Computed values

amorphous In-Ga-Zn oxide (In:Ga:Zn = 10:1:1), In atom (bonded to 6 O; 3.87 Å from the defect) at interstitial H (charge -1; as a hydroxyl; nearest metals Ga at 2.4 Å, In at 2.4 Å, Zn at 2.6 Å, In at 2.8 Å and In at 3.1 Å); DFT-r2SCAN (remark: such values missed their lab check, which had only other elements; a learned potential made the glass; metals trap two of the electrons, and in HSE06 such forms are almost never as stable as charge +1; includes a lasting rearrangement of the glass); ¹¹⁵In NMR quadrupolar coupling parameter C_Q -156 MHz; quadrupolar asymmetry parameter η_Q 0.36
amorphous InGaZnO4, In atom (bonded to 5 O at 2.09 to 2.24 Å), defect-free, quenched sample 2; HSE06 on r2SCAN geometries (remark: such values missed their lab check, which had only other elements; a learned potential made the glass); ¹¹⁵In NMR quadrupolar coupling parameter C_Q -199 MHz